Relaxed structures from a DFT study of Si on Sn's site in free-standing monolayer SnO

They can include metastable forms and reference structures, such as a clean host or a free molecule. Learned potentials proposed many of the starting structures, and made any amorphous part.

A slab (O50SiSn49, charge +2), relaxed in r2SCAN+rVV10:
100
Lattice="18.7767 0 0 0 18.7767 0 0 0 18" pbc="T T F"
Sn 2.258 16.502 7.432
Sn 16.945 1.923 7.586
Sn 1.9 2.074 7.554
Sn 16.839 16.828 7.78
O 0.68 17.739 7.87
Sn 13.22 1.689 8.004
Sn 5.566 1.855 8.012
Sn 9.406 1.943 8.041
Sn 9.446 5.463 8.026
Sn 13.311 5.517 7.957
Sn 16.921 5.838 7.969
Sn 1.785 5.886 8.021
Sn 9.379 9.333 8.04
Sn 13.166 9.453 8.018
Sn 5.493 5.519 8.052
Sn 5.625 9.307 8.095
Sn 16.815 9.516 8.115
Sn 1.903 12.964 8.142
Sn 16.991 13.116 8.054
Sn 5.595 13.222 8.109
Sn 9.301 13.249 8.082
Sn 13.067 13.304 8.052
Sn 13.024 16.948 8.137
Sn 5.657 17.056 8.086
Sn 1.92 9.429 8.199
Sn 9.326 16.985 8.151
O 0.074 1.437 8.661
O 17.087 3.667 8.763
O 1.629 3.775 8.777
O 15.446 1.524 8.994
O 13.232 7.45 9.043
O 1.756 15.076 8.972
O 17.27 15.161 8.983
O 3.565 17.109 9.024
O 3.272 1.635 9.061
O 11.355 1.878 9.133
O 7.467 2.05 9.084
O 13.463 3.506 9.132
O 7.441 5.444 9.087
O 11.491 5.45 9.119
O 15.109 13.371 9.12
O 15.083 16.88 9.051
O 5.672 0.119 9.21
O 3.538 5.606 9.247
O 15.173 5.552 9.228
O 5.6 7.344 9.248
O 9.462 7.324 9.169
O 16.814 7.64 9.243
O 11.301 9.376 9.2
O 18.711 9.474 9.241
O 5.655 11.27 9.18
O 9.333 11.269 9.164
O 13.127 11.442 9.16
O 11.182 13.234 9.242
Si 0.205 18.617 9.163
O 9.338 0.146 9.268
O 5.322 3.615 9.283
O 18.691 5.754 9.314
O 7.519 9.26 9.263
O 3.716 13.199 9.34
O 7.432 13.233 9.305
O 9.317 15.095 9.318
O 5.521 15.188 9.29
O 9.476 3.743 9.409
O 1.818 7.622 9.408
O 3.852 9.338 9.378
O 14.909 9.491 9.358
O 16.828 11.335 9.354
O 0.061 13.053 9.418
O 13.092 15.116 9.394
O 7.489 16.989 9.358
O 11.186 16.99 9.366
O 17.427 18.132 9.378
O 13.219 18.766 9.392
O 1.946 11.189 9.481
Sn 18.75 3.761 10.144
Sn 15.272 3.598 10.216
Sn 3.465 3.637 10.281
Sn 11.366 7.405 10.288
Sn 0.099 14.986 10.342
Sn 3.647 15.181 10.342
Sn 7.441 0.155 10.429
Sn 7.478 3.73 10.408
Sn 11.439 3.682 10.381
Sn 7.526 7.344 10.353
Sn 14.961 7.522 10.401
Sn 7.503 11.253 10.393
Sn 11.226 11.308 10.354
Sn 14.929 11.401 10.43
Sn 15.037 15.105 10.358
O 1.238 18.5 10.362
Sn 15.267 18.66 10.353
Sn 11.24 0.101 10.478
Sn 3.768 7.447 10.505
Sn 18.68 7.632 10.495
Sn 3.874 11.247 10.527
Sn 7.435 15.107 10.5
Sn 11.158 15.062 10.516
Sn 3.324 18.746 10.484
Sn 18.74 11.213 10.568

A slab (O50SiSn49), relaxed in r2SCAN+rVV10:
100
Lattice="18.7767 0 0 0 18.7767 0 0 0 18" pbc="T T F"
Sn 2.058 1.405 7.416
Sn 2.266 17.057 7.401
Sn 17.093 1.934 7.565
Sn 13.244 1.781 7.856
Sn 9.301 1.993 7.872
Sn 9.353 5.449 7.913
Sn 13.359 5.455 7.881
Sn 13.116 9.358 7.938
Sn 16.831 13.144 7.879
Sn 16.827 16.987 7.869
Sn 5.39 1.768 7.999
Sn 5.409 5.563 7.983
Sn 17.016 5.784 7.974
Sn 5.695 9.332 7.971
Sn 9.441 9.266 7.962
Sn 1.859 9.482 8.031
Sn 16.783 9.504 7.98
Sn 1.97 13.099 7.979
Sn 5.728 13.18 7.988
Sn 9.373 13.24 8.009
Sn 13.034 13.286 7.957
Sn 9.342 16.996 7.973
Sn 13.053 17.03 8.005
Sn 1.795 5.735 8.093
Sn 5.554 17.049 8.055
O 0.073 1.07 8.509
O 0.371 17.068 8.544
O 17.225 3.615 8.825
O 15.462 1.567 8.9
O 11.291 1.986 8.888
O 11.445 5.388 8.918
O 16.927 15.16 8.869
O 9.343 0.176 9.04
O 7.389 2.001 8.977
O 7.339 5.474 9.018
O 13.241 7.336 8.996
O 9.435 11.238 9.035
O 13.039 11.348 9.008
O 13.473 3.53 9.079
O 5.274 3.617 9.122
O 9.45 7.238 9.094
O 3.796 9.43 9.113
O 18.684 9.559 9.102
O 5.807 11.187 9.112
O 3.927 13.081 9.131
O 18.633 13.142 9.073
O 14.957 13.282 9.068
O 5.608 15.148 9.133
O 14.986 17.026 9.064
O 13.14 0.124 9.21
O 3.324 1.586 9.19
O 1.69 3.896 9.188
O 15.25 5.509 9.166
O 3.633 5.716 9.248
O 5.619 7.491 9.166
O 16.826 7.681 9.15
O 7.65 9.236 9.167
O 11.3 9.244 9.181
O 14.851 9.433 9.221
O 16.721 11.319 9.168
O 11.215 13.249 9.226
O 9.37 15.133 9.174
O 13.087 15.168 9.19
O 3.544 17.039 9.196
O 7.517 17.005 9.163
O 11.201 17.053 9.201
O 5.632 0.061 9.254
O 9.355 3.757 9.286
O 1.779 7.667 9.283
O 1.894 11.318 9.292
O 7.544 13.205 9.251
O 1.918 14.745 9.263
O 18.622 5.798 9.429
Si 0.1 18.463 9.43
O 17.275 18.17 9.703
Sn 0.049 15.076 10.126
Sn 15.312 3.543 10.152
Sn 11.355 3.678 10.217
Sn 11.354 7.278 10.198
Sn 15.042 15.125 10.226
Sn 7.477 0.137 10.293
Sn 11.208 0.191 10.259
Sn 3.474 3.557 10.311
Sn 7.342 3.709 10.274
Sn 18.759 3.864 10.336
Sn 7.514 7.348 10.268
Sn 14.991 7.493 10.304
Sn 7.602 11.205 10.301
Sn 3.87 11.27 10.328
Sn 11.248 11.268 10.272
Sn 14.874 11.361 10.287
Sn 18.696 11.374 10.324
Sn 3.726 15.068 10.316
Sn 7.479 15.138 10.349
Sn 15.184 18.772 10.345
Sn 3.744 7.578 10.369
Sn 18.686 7.754 10.414
Sn 11.209 15.145 10.373
O 1.213 18.601 10.552
Sn 3.34 18.71 10.599

A slab (O50SiSn49), relaxed in r2SCAN+rVV10:
100
Lattice="18.7767 0 0 0 18.7767 0 0 0 18" pbc="T T F"
Sn 2.258 2.353 7.353
Sn 16.894 1.878 7.659
Sn 16.728 16.727 7.666
O 0.521 1.345 7.811
Sn 16.65 12.936 7.935
Sn 17.074 5.59 8.028
Sn 1.876 13.145 8.015
Sn 1.797 16.864 8.025
Sn 5.593 1.719 8.108
Sn 13.248 5.394 8.147
Sn 5.44 5.575 8.13
Sn 1.906 5.837 8.093
Sn 9.382 9.223 8.121
Sn 13.057 9.176 8.052
Sn 16.793 9.384 8.056
Sn 1.902 9.525 8.084
Sn 5.694 9.483 8.107
Sn 13.028 13.128 8.053
Sn 9.277 5.437 8.176
Sn 5.748 13.22 8.153
Sn 9.475 13.265 8.16
Sn 9.38 17.028 8.24
Sn 13.161 17.166 8.166
Sn 9.33 1.919 8.316
Sn 13.109 1.876 8.253
Sn 5.604 16.93 8.256
O 18.568 16.369 8.506
O 16.476 14.895 8.782
O 3.482 1.53 8.875
O 15.181 1.83 9.049
O 17.321 3.507 9.006
O 1.832 3.737 8.956
O 18.582 13.122 9.017
O 17.435 0.323 9.128
O 0.078 5.914 9.123
O 12.934 11.131 9.056
O 9.488 11.226 9.144
O 5.337 3.566 9.237
O 11.28 5.437 9.174
O 5.561 7.562 9.19
O 16.834 7.56 9.193
O 14.86 9.311 9.241
O 18.732 9.472 9.166
O 3.827 9.59 9.234
O 3.798 13.147 9.166
O 1.857 14.964 9.237
O 13.195 15.224 9.155
O 15.224 17.179 9.167
O 15.29 5.415 9.276
O 7.244 5.493 9.285
O 13.215 7.233 9.275
O 9.289 7.261 9.331
O 1.982 7.717 9.304
O 11.228 9.111 9.312
O 7.573 9.337 9.34
O 16.717 11.206 9.32
O 1.834 11.373 9.298
O 5.797 11.357 9.333
O 14.774 13.012 9.29
O 5.593 0.012 9.449
Si 0.262 0.767 9.359
O 7.427 1.9 9.404
O 7.67 13.227 9.357
O 11.325 13.232 9.399
O 5.647 15.027 9.413
O 9.481 15.155 9.387
O 3.691 16.918 9.38
O 7.497 16.935 9.42
O 11.302 17.079 9.353
O 9.34 0.068 9.483
O 11.22 1.942 9.471
O 13.279 3.665 9.523
O 3.676 5.657 9.491
O 13.208 0.134 9.566
O 9.268 3.779 9.587
O 1.372 18.346 9.598
Sn 18.572 15.021 10.081
Sn 14.997 15.021 10.283
Sn 3.482 0.019 10.423
Sn 15.354 0.11 10.385
Sn 0.18 3.286 10.427
Sn 15.327 3.599 10.386
Sn 3.534 3.667 10.358
Sn 11.263 7.27 10.436
Sn 7.406 7.419 10.445
Sn 15.066 7.396 10.415
Sn 18.757 7.61 10.381
Sn 11.258 11.173 10.392
Sn 14.811 11.156 10.409
Sn 18.671 11.333 10.364
Sn 3.793 11.38 10.433
Sn 3.782 7.668 10.48
Sn 7.647 11.277 10.456
Sn 3.683 15 10.464
Sn 11.371 15.153 10.485
Sn 7.431 0.029 10.62
Sn 11.275 0.066 10.647
Sn 7.28 3.721 10.552
Sn 11.273 3.775 10.612
Sn 7.569 15.067 10.565

A slab (O50SiSn49), relaxed in r2SCAN+rVV10:
100
Lattice="18.7767 0 0 0 18.7767 0 0 0 18" pbc="T T F"
Sn 2.298 17.685 7.32
Sn 16.701 1.959 7.54
Sn 2.645 2.085 7.466
Sn 1.816 5.549 7.894
Sn 16.847 5.782 7.903
Sn 13.184 5.602 7.995
Sn 5.57 9.294 8.024
Sn 13.176 9.542 8.047
Sn 5.46 13.28 8.049
Sn 16.946 16.99 7.981
Sn 13.106 1.679 8.069
Sn 5.601 5.483 8.103
Sn 9.458 5.572 8.138
Sn 1.859 9.379 8.058
Sn 9.375 9.425 8.072
Sn 16.884 9.412 8.069
Sn 9.268 13.235 8.105
Sn 17.049 13.17 8.103
Sn 13.216 13.28 8.134
Sn 9.368 1.939 8.212
Sn 1.868 13.168 8.153
Sn 9.382 16.836 8.19
Sn 13.085 16.874 8.242
Sn 5.583 17.166 8.151
O 0.369 17.767 8.212
Sn 5.71 1.857 8.353
O 18.421 1.613 8.726
O 16.78 3.723 8.684
O 15.237 1.52 9
O 1.726 3.602 8.969
O 13.323 3.557 9.132
O 3.627 5.518 9.134
O 18.653 5.571 9.107
O 1.823 7.446 9.138
O 13.136 7.58 9.052
O 5.571 11.221 9.076
O 11.248 13.189 9.147
O 17.25 15.256 9.094
O 7.549 5.608 9.238
O 15.008 5.646 9.204
O 5.577 7.388 9.243
O 9.504 7.497 9.227
O 16.84 7.549 9.246
O 3.728 9.314 9.238
O 7.48 9.315 9.198
O 18.769 9.342 9.224
O 11.293 9.551 9.222
O 16.92 11.234 9.238
O 9.254 11.359 9.241
O 7.262 13.262 9.246
O 1.766 15.01 9.228
O 5.379 15.289 9.189
O 3.446 17.367 9.169
O 11.261 1.885 9.298
O 11.456 5.564 9.279
O 14.982 9.453 9.281
O 1.867 11.235 9.319
O 13.244 11.457 9.297
O 3.73 13.187 9.336
O 15.257 13.323 9.272
O 7.528 16.865 9.293
O 15.048 16.935 9.254
O 9.4 18.769 9.258
Si 0.012 0.119 9.354
O 3.698 1.793 9.366
O 9.307 14.939 9.446
O 13.071 18.734 9.396
O 5.805 0.047 9.482
O 7.602 1.976 9.509
O 5.587 3.746 9.49
O 9.479 3.83 9.457
O 18.727 13.094 9.491
O 13.199 15.01 9.488
O 11.213 16.809 9.455
O 17.302 18.263 9.748
Sn 18.684 3.501 10.03
Sn 15.163 3.672 10.19
Sn 18.767 7.407 10.345
Sn 7.358 11.289 10.343
Sn 3.549 15.34 10.33
O 1.18 0.3 10.42
Sn 3.539 3.727 10.399
Sn 3.668 7.409 10.352
Sn 7.489 7.48 10.385
Sn 14.963 7.536 10.37
Sn 11.362 7.551 10.352
Sn 3.774 11.246 10.402
Sn 15.096 11.34 10.441
Sn 11.24 11.38 10.386
Sn 11.223 0 10.529
Sn 11.421 3.728 10.462
Sn 0.005 11.15 10.491
Sn 0.09 14.994 10.462
Sn 7.318 15.066 10.464
Sn 15.16 15.114 10.463
Sn 15.217 18.732 10.47
Sn 7.552 3.851 10.598
Sn 11.205 14.933 10.555
Sn 7.591 18.74 10.576
Sn 3.27 0.098 10.68

A slab (O50SiSn49), relaxed in r2SCAN+rVV10:
100
Lattice="18.7767 0 0 0 18.7767 0 0 0 18" pbc="T T F"
Sn 1.933 2.023 7.627
Sn 16.845 2.023 7.626
Sn 1.756 16.911 7.74
Sn 17.022 16.911 7.74
Sn 2.018 5.703 7.829
Sn 16.759 5.702 7.828
Sn 9.388 5.495 7.947
Sn 5.795 5.594 7.886
Sn 12.981 5.593 7.885
Sn 1.926 9.258 7.907
Sn 16.85 9.257 7.908
Sn 5.75 9.44 7.876
Sn 13.027 9.44 7.876
Sn 9.389 9.534 7.894
Sn 1.824 12.981 7.895
Sn 16.952 12.982 7.895
Sn 5.487 13.225 7.906
Sn 13.29 13.226 7.907
Sn 9.389 13.354 7.916
Sn 5.624 1.709 7.977
Sn 9.388 1.691 8.013
Sn 13.153 1.709 7.976
Sn 9.388 16.838 7.992
Sn 5.502 16.956 7.958
Sn 13.275 16.956 7.958
O 0 2.546 8.254
O 1.423 0.187 8.773
O 17.355 0.187 8.771
O 0 5.667 8.839
O 2.082 3.869 8.949
O 16.695 3.869 8.949
O 9.389 7.522 8.914
O 1.734 14.975 8.876
O 17.043 14.976 8.877
O 5.679 3.633 9.014
O 13.097 3.632 9.013
O 3.979 5.691 9.034
O 14.797 5.69 9.033
O 5.864 7.553 8.989
O 12.913 7.552 8.987
O -0.001 9.212 9.029
O 3.88 9.326 9.01
O 14.897 9.326 9.011
O 5.627 11.334 9.049
O 13.151 11.335 9.048
O 7.378 13.331 8.985
O 11.399 13.332 8.986
O 3.447 17.043 9
O 15.33 17.044 8.999
O 3.697 1.783 9.067
O 15.081 1.783 9.066
O 7.619 9.546 9.141
O 11.16 9.546 9.142
O 1.891 11.083 9.101
O 16.885 11.083 9.101
O 9.389 11.548 9.064
O 0 12.951 9.122
O 5.367 15.124 9.11
O 13.41 15.125 9.11
O 7.427 16.832 9.057
O 11.349 16.833 9.056
O 7.493 1.688 9.177
O 11.283 1.687 9.175
O 9.388 3.567 9.151
O 7.584 5.531 9.191
O 11.193 5.53 9.19
O 1.988 7.445 9.17
O 16.788 7.444 9.17
O 3.623 13.106 9.154
O 15.154 13.107 9.155
O 0.001 16.975 9.159
O 9.388 18.612 9.23
O 9.389 15.048 9.317
O 5.529 18.66 9.32
O 13.248 18.661 9.32
Si 0 18.659 9.739
Sn 0 3.758 9.933
Sn 3.811 3.752 10.189
Sn 14.966 3.751 10.188
Sn 0 7.374 10.219
Sn 3.934 7.496 10.226
Sn 7.617 7.545 10.226
Sn 11.161 7.544 10.226
Sn 14.842 7.494 10.225
Sn 3.771 11.186 10.25
Sn 7.505 11.439 10.225
Sn 11.273 11.439 10.226
Sn 0 14.961 10.197
Sn 3.519 15.062 10.206
Sn 15.258 15.064 10.206
Sn 3.512 0.031 10.267
Sn 15.266 0.031 10.266
Sn 7.502 3.624 10.301
Sn 11.274 3.623 10.301
Sn 0 11.067 10.263
Sn 15.005 11.187 10.25
Sn 7.384 15.054 10.293
Sn 11.393 15.055 10.293
Sn 7.466 18.639 10.374
Sn 11.31 18.64 10.373

A slab (O50SiSn49, charge +1, net moment 1 μB), relaxed in r2SCAN+rVV10:
100
Lattice="18.7767 0 0 0 18.7767 0 0 0 18" pbc="T T F"
Sn 2.244 17.008 7.436
Sn 2.025 1.757 7.519
Sn 16.863 1.879 7.456
Sn 13.343 5.553 7.849
Sn 1.976 13.095 7.791
Sn 16.952 13.23 7.817
Sn 13.164 1.723 7.892
Sn 9.435 5.542 7.941
Sn 1.712 5.631 7.862
Sn 16.965 5.743 7.85
Sn 5.578 9.246 7.871
Sn 9.386 9.293 7.928
Sn 1.843 9.43 7.907
Sn 13.221 9.466 7.896
Sn 16.9 9.521 7.907
Sn 5.643 13.207 7.912
Sn 16.767 17.015 7.879
Sn 9.367 2.015 7.976
Sn 5.459 5.478 7.951
Sn 9.304 13.171 8.004
Sn 13.073 13.263 7.973
Sn 9.355 16.923 8.049
Sn 5.569 1.855 8.08
Sn 12.996 16.927 8.096
Sn 5.655 17.115 8.065
O 18.702 1.226 8.433
O 0.351 17.24 8.447
O 17.047 3.588 8.68
O 1.98 15.081 8.704
O 1.607 3.569 8.813
O 15.331 1.505 8.878
O 13.308 7.497 8.947
O 5.651 11.188 8.926
O 17.078 15.214 8.884
O 13.441 3.556 9.002
O 7.427 5.53 8.979
O 11.522 5.529 9
O 1.744 7.554 9.045
O 16.912 7.609 9.03
O 0.078 13.227 9
O 15.088 13.335 8.999
O 9.372 0.13 9.084
O 3.476 1.68 9.127
O 11.291 1.973 9.052
O 3.471 5.529 9.084
O 15.208 5.558 9.116
O 5.49 7.336 9.109
O 9.477 7.366 9.128
O 7.466 9.192 9.051
O 3.732 9.335 9.079
O 11.336 9.366 9.058
O 18.739 9.517 9.104
O 9.304 11.191 9.091
O 1.92 11.29 9.11
O 13.17 11.387 9.094
O 16.903 11.417 9.054
O 3.808 13.151 9.073
O 5.535 15.205 9.13
O 14.972 16.949 9.126
O 3.568 17.196 9.125
O 7.519 2.066 9.158
O 18.685 5.626 9.238
O 15.05 9.504 9.151
O 11.182 13.141 9.158
O 7.401 13.176 9.206
O 9.321 15.006 9.22
O 13.077 0.032 9.254
O 5.757 0.108 9.273
O 5.389 3.687 9.284
O 9.463 3.869 9.323
O 13.079 15.054 9.307
O 11.163 16.929 9.329
O 7.546 16.955 9.25
Si 0.044 18.615 9.344
O 17.252 18.235 9.679
Sn 0.2 15.187 9.965
Sn 15.251 3.587 10.097
Sn 18.716 3.647 10.09
Sn 3.44 3.636 10.239
Sn 7.449 7.37 10.228
Sn 11.415 7.438 10.187
Sn 15.075 7.548 10.236
Sn 3.811 11.248 10.22
Sn 7.424 11.168 10.228
Sn 0.025 11.395 10.245
Sn 15.053 11.409 10.247
Sn 3.646 15.125 10.164
Sn 11.433 3.761 10.272
Sn 3.624 7.451 10.251
Sn 18.732 7.618 10.287
Sn 11.246 11.239 10.261
Sn 15.068 15.069 10.277
O 1.215 0.048 10.397
Sn 7.556 0.121 10.385
Sn 11.194 0.125 10.361
Sn 7.473 3.828 10.365
Sn 11.157 14.993 10.432
Sn 7.42 15.065 10.374
Sn 15.131 18.751 10.372
Sn 3.339 0.029 10.564

A slab (O50SiSn49, charge +1, net moment 1 μB), relaxed in r2SCAN+rVV10:
100
Lattice="18.7767 0 0 0 18.7767 0 0 0 18" pbc="T T F"
Sn 2.248 17.014 7.437
Sn 2.037 1.763 7.517
Sn 16.863 1.882 7.455
Sn 13.346 5.56 7.847
Sn 16.973 5.745 7.847
Sn 1.981 13.102 7.789
Sn 16.964 13.23 7.813
Sn 13.17 1.728 7.893
Sn 5.47 5.478 7.948
Sn 9.441 5.548 7.94
Sn 1.724 5.628 7.858
Sn 5.583 9.253 7.87
Sn 9.389 9.301 7.927
Sn 1.854 9.429 7.904
Sn 13.229 9.471 7.893
Sn 16.914 9.517 7.903
Sn 5.646 13.217 7.914
Sn 16.776 17.022 7.877
Sn 9.377 2.014 7.978
Sn 9.309 13.174 8.004
Sn 13.087 13.26 7.969
Sn 9.369 16.919 8.05
Sn 5.582 1.854 8.082
Sn 13.006 16.927 8.095
Sn 5.663 17.115 8.065
O 18.702 1.241 8.436
O 0.353 17.254 8.441
O 17.049 3.595 8.675
O 1.982 15.092 8.699
O 1.617 3.567 8.813
O 15.332 1.514 8.882
O 13.311 7.505 8.945
O 5.654 11.197 8.924
O 17.086 15.219 8.878
O 13.443 3.564 9.001
O 7.437 5.535 8.978
O 11.526 5.537 9.001
O 1.758 7.551 9.042
O 16.923 7.609 9.032
O 16.919 11.414 9.047
O 0.086 13.232 9.002
O 15.104 13.332 8.995
O 9.385 0.125 9.084
O 3.493 1.683 9.124
O 11.298 1.976 9.057
O 3.483 5.525 9.082
O 15.211 5.566 9.111
O 5.497 7.338 9.104
O 9.481 7.375 9.126
O 7.469 9.2 9.051
O 3.74 9.339 9.081
O 11.34 9.376 9.052
O 15.063 9.504 9.143
O 18.752 9.513 9.102
O 9.305 11.199 9.094
O 1.927 11.293 9.103
O 13.184 11.388 9.096
O 11.194 13.139 9.149
O 3.808 13.16 9.072
O 5.537 15.212 9.137
O 14.979 16.953 9.126
O 3.569 17.204 9.126
O 7.533 2.062 9.166
O 18.696 5.625 9.233
O 7.403 13.184 9.207
O 9.334 15.003 9.226
O 7.558 16.951 9.245
O 13.083 0.034 9.251
O 5.768 0.105 9.276
O 5.406 3.689 9.284
O 9.471 3.874 9.32
O 13.093 15.049 9.301
O 11.177 16.925 9.333
Si 0.048 18.627 9.341
O 17.256 18.245 9.677
Sn 0.204 15.192 9.964
Sn 15.255 3.595 10.095
Sn 18.722 3.643 10.085
Sn 3.454 3.638 10.238
Sn 7.455 7.375 10.226
Sn 11.419 7.447 10.185
Sn 3.634 7.45 10.248
Sn 15.083 7.552 10.233
Sn 7.426 11.175 10.229
Sn 3.814 11.255 10.218
Sn 0.036 11.394 10.242
Sn 15.069 11.408 10.243
Sn 3.646 15.134 10.166
Sn 11.438 3.767 10.272
Sn 18.745 7.614 10.285
Sn 11.254 11.243 10.259
Sn 15.081 15.068 10.272
O 1.22 0.057 10.393
Sn 7.569 0.117 10.385
Sn 11.204 0.124 10.362
Sn 7.483 3.831 10.365
Sn 11.173 14.989 10.431
Sn 7.429 15.068 10.376
Sn 15.137 18.755 10.372
Sn 3.344 0.035 10.563

A slab (O50SiSn49, charge +1, net moment 1 μB), relaxed in HSE06:
100
Lattice="18.8887 0 0 0 18.8887 0 0 0 18" pbc="T T F"
Sn 2.286 17.132 7.428
Sn 2.047 1.776 7.533
Sn 16.976 1.896 7.476
Sn 2.035 13.153 7.786
Sn 17.059 13.293 7.81
Sn 13.272 1.724 7.9
Sn 13.433 5.589 7.874
Sn 1.736 5.666 7.861
Sn 17.046 5.794 7.855
Sn 5.652 9.272 7.884
Sn 1.891 9.474 7.888
Sn 13.286 9.53 7.914
Sn 16.981 9.601 7.892
Sn 5.694 13.269 7.924
Sn 16.898 17.056 7.853
Sn 9.453 2.03 7.979
Sn 5.513 5.499 7.974
Sn 9.518 5.564 7.97
Sn 9.449 9.336 7.96
Sn 9.344 13.246 8.011
Sn 13.133 13.337 7.971
Sn 9.408 17.03 8.043
Sn 5.609 1.881 8.096
Sn 13.075 17.015 8.086
Sn 5.691 17.231 8.079
O 18.823 1.221 8.418
O 0.386 17.36 8.386
O 17.15 3.611 8.693
O 2.017 15.143 8.685
O 1.604 3.626 8.827
O 15.443 1.49 8.882
O 5.719 11.232 8.908
O 17.251 15.266 8.852
O 13.559 3.563 8.995
O 7.503 5.542 8.989
O 11.63 5.548 9.034
O 1.761 7.614 9.039
O 13.392 7.554 8.954
O 16.993 7.684 9.004
O 18.852 9.586 9.036
O 0.121 13.255 8.972
O 15.175 13.429 8.968
O 9.441 0.142 9.073
O 11.393 1.975 9.051
O 7.58 2.102 9.132
O 3.495 5.571 9.075
O 15.306 5.601 9.136
O 5.551 7.346 9.135
O 9.567 7.39 9.144
O 7.531 9.213 9.081
O 3.797 9.361 9.059
O 11.405 9.432 9.082
O 15.125 9.586 9.149
O 1.977 11.319 9.098
O 9.345 11.254 9.098
O 13.239 11.477 9.099
O 16.998 11.49 9.059
O 3.864 13.208 9.079
O 11.225 13.218 9.147
O 5.57 15.317 9.136
O 15.079 17.001 9.091
O 3.58 17.31 9.137
O 13.169 0 9.235
O 3.47 1.701 9.155
O 18.778 5.696 9.213
O 7.438 13.259 9.223
O 9.367 15.099 9.199
O 7.601 17.067 9.243
O 5.826 0.126 9.257
O 5.417 3.709 9.3
O 9.557 3.881 9.34
O 13.137 15.133 9.306
O 11.223 17.025 9.306
Si 0.049 18.707 9.298
O 17.373 18.305 9.62
Sn 0.232 15.207 9.938
Sn 15.352 3.617 10.098
Sn 18.825 3.738 10.092
Sn 3.677 15.217 10.148
Sn 3.463 3.668 10.24
Sn 7.508 7.388 10.241
Sn 3.658 7.488 10.238
Sn 11.499 7.479 10.197
Sn 15.169 7.621 10.227
Sn 18.842 7.697 10.243
Sn 7.472 11.231 10.229
Sn 3.862 11.287 10.2
Sn 0.051 11.436 10.208
Sn 15.14 11.491 10.233
Sn 11.28 0.112 10.337
Sn 11.525 3.763 10.275
Sn 11.305 11.321 10.258
Sn 15.116 15.141 10.258
Sn 15.26 18.822 10.334
O 1.183 0.012 10.396
Sn 7.618 0.132 10.363
Sn 7.553 3.838 10.361
Sn 11.201 15.087 10.409
Sn 7.465 15.17 10.361
Sn 3.288 0.029 10.572

A slab (O50SiSn49), relaxed in HSE06:
100
Lattice="18.8887 0 0 0 18.8887 0 0 0 18" pbc="T T F"
Sn 2.069 1.252 7.403
Sn 2.336 17.054 7.385
Sn 17.257 1.93 7.62
Sn 16.889 13.231 7.808
Sn 16.868 16.986 7.817
Sn 13.379 1.77 7.885
Sn 5.552 1.859 7.886
Sn 9.422 2.051 7.862
Sn 9.467 5.457 7.946
Sn 13.523 5.471 7.917
Sn 5.826 9.357 7.935
Sn 13.199 9.404 7.937
Sn 16.857 9.633 7.945
Sn 2.073 13.164 7.929
Sn 13.035 13.372 7.921
Sn 5.486 5.586 7.961
Sn 17.139 5.808 8.023
Sn 9.576 9.297 7.959
Sn 1.848 9.538 7.967
Sn 5.838 13.211 7.975
Sn 9.451 13.311 7.997
Sn 9.35 17.141 7.974
Sn 13.084 17.162 7.974
Sn 1.821 5.814 8.102
Sn 5.614 17.167 8.056
O 0.093 0.876 8.448
O 0.415 16.999 8.509
O 16.94 15.172 8.837
O 15.606 1.512 8.91
O 11.406 1.999 8.902
O 7.451 2.173 8.851
O 17.4 3.565 8.928
O 11.599 5.388 8.919
O 18.799 13.23 8.875
O 9.352 0.255 9.024
O 5.138 3.607 9.046
O 3.703 6.003 9.028
O 13.391 7.368 9.008
O 3.84 9.453 8.97
O 18.753 9.709 9.036
O 9.566 11.294 8.988
O 13.055 11.408 8.951
O 14.926 13.366 8.997
O 15.048 17.101 8.983
O 5.742 0.155 9.123
O 13.637 3.515 9.089
O 7.396 5.466 9.059
O 9.561 7.215 9.108
O 16.915 7.775 9.064
O 5.912 11.17 9.106
O 16.787 11.484 9.145
O 4.061 13.104 9.13
O 5.716 15.209 9.083
O 9.406 15.244 9.123
O 13.091 15.312 9.131
O 13.225 0.106 9.234
O 3.151 1.459 9.247
O 15.401 5.516 9.233
O 5.783 7.591 9.169
O 11.4 9.241 9.195
O 7.832 9.279 9.173
O 14.941 9.546 9.204
O 1.953 11.374 9.209
O 7.639 13.237 9.235
O 3.628 17.092 9.189
O 7.556 17.139 9.23
O 11.204 17.217 9.158
O 1.758 4.061 9.32
O 1.701 7.766 9.252
O 11.266 13.356 9.254
O 2.024 14.725 9.308
O 9.484 3.788 9.352
Si 0.096 18.395 9.376
O 18.656 5.868 9.524
O 17.384 18.115 9.632
Sn 0.099 15.107 10.034
Sn 11.27 0.208 10.245
Sn 15.463 3.534 10.187
Sn 11.506 3.692 10.229
Sn 11.477 7.292 10.198
Sn 14.924 11.481 10.236
Sn 18.831 11.512 10.215
Sn 15.064 15.193 10.159
Sn 7.506 0.191 10.255
Sn 3.469 3.311 10.314
Sn 7.486 3.74 10.279
Sn 7.622 7.395 10.272
Sn 15.128 7.586 10.288
Sn 3.816 7.681 10.271
Sn 7.718 11.227 10.276
Sn 3.934 11.266 10.255
Sn 11.326 11.342 10.254
Sn 3.849 15.078 10.302
Sn 7.545 15.206 10.325
Sn 11.244 15.276 10.334
Sn 15.302 18.814 10.308
Sn 0.016 3.99 10.433
Sn 18.766 7.881 10.378
O 1.155 18.507 10.555
Sn 3.245 18.708 10.615
